## zirconium silicide (ZrSi₂) in Cmcm, Rh solute, chemical-potential range limited by precipitation of the pure elements or by vacancies forming spontaneously, without other compounds as competing phases
PBEsol on r²SCAN geometries results
remark: not checked against measurements
equilibrium activation energy of diffusion as an interstitial, from its most stable site (Zr-rich): 3.26 eV
equilibrium activation energy of diffusion as an interstitial, from its most stable site (Si-rich): 3.01 eV

## bare (110)-oriented molybdenum surface, C atom (in C3H11AlN; bonded to 3 H and N; one of 3 alike) of reacted AlH3(NMe3) (split into C3H11AlN (on Mo) and H (on Mo)), at a coverage of 0.89/nm²
r²SCAN+rVV10 results
remark: other products may be lower
bond length C-H: 1.09 Å
bond length C-N: 1.48 Å
height above the adsorbate-free surface's top heavy atom: 4.5 Å

## Pca2₁ Hf₀.₅Zr₀.₅O₂ with 12.5% Ga on cation sites, compensated by vacancies on 3.12% of O sites, +2% biaxially strained (111) film, disorder represented by a single Hf₁₄Zr₁₄Ga₄O₆₂ SQS, concerted polarization flip via Pbcm as the oxygens pass between cations from one side of their plane to the other
DFT-PBEsol results
remark: not checked against measurements; the polar phase is strongly distorted; includes an atom's hop to another site
switching barrier: 135.1 meV per formula unit
energy of the reversed state relative to the start, with the dopants left in place: 2.4 meV per formula unit
spontaneous polarization (half the charge switched along c): 81.4 μC/cm²

## amorphous In-Ga-O with In:Ga = 2:1, O atom (bonded to 2 In and 1 Ga; 3.58 Å from the defect) at an O vacancy (charge 0; the missing O was bonded to 3 In and 1 Ga; nearest metals In at 2.0 Å, In at 2.1 Å, In at 2.1 Å, Ga at 2.3 Å and Ga at 4.0 Å)
DFT-r2SCAN results
remark: such values missed their lab check; a learned potential made the glass; it may ionize in a larger cell
quadrupole coupling C_Q of ¹⁷O: 4.69 MHz
field-gradient asymmetry η: 0.77